Calculated properties

1. monoclinic LuO$_3$H$_3$ (space group Pm): the RPA on parting layers (on PBE's orbitals, with r2SCAN+D4's spacing and relaxation) RPA exfoliation energy 37.9 meV/Å²